* clean (10-10) surface of AlN, surface Al atom (bonded to 3 N, and to Cl of the adsorbate; 0.1 Å below the adsorbate-free surface's top heavy atom) beside reacted BCl3 (split into BCl2 (on Al and N) and Cl (on Al)), areal coverage of 1.08 per square nanometer: r2SCAN+rVV10 (remark: other products may be lower) shortest Al–N bond length 1.80 Å, largest bonded Al–N distance 1.92 Å, bond length between surface Al and adsorbate Cl 2.52 Å
* clean Si(100)-p(2×2) surface with asymmetric dimers, Al atom (bonded to 3 N, and to Si of the surface) of intact adsorbed Al(NMe2)3, areal coverage of 0.85 per square nanometer: r2SCAN+rVV10 shortest Al–N bond length 1.80 Å, largest bonded Al–N distance 2.08 Å, Al–Si bond length to the surface 2.43 Å, vertical distance above the highest heavy atom of the adsorbate-free surface 1.7 Å
* clean β-Si3N4(0001) surface, Al atom (bonded to 3 N of the surface) of reacted AlMe2Cl (split into Al (on N), 2 × CH3 (on Si) and Cl (on Si)), areal coverage of 0.67 per square nanometer: r2SCAN+rVV10 (remark: the surface is metastable, as it has a lower form; other products may be lower) distance from Al to the nearest surface N atom 1.87 Å, max. Al-N bond length (adsorbate-substrate) 1.88 Å, vertical distance above the highest heavy atom of the adsorbate-free surface -0.3 Å